Calculated properties

r²SCAN gives Fr2KAgF6 (Fm-3m) a volume of 20 Å³/atom.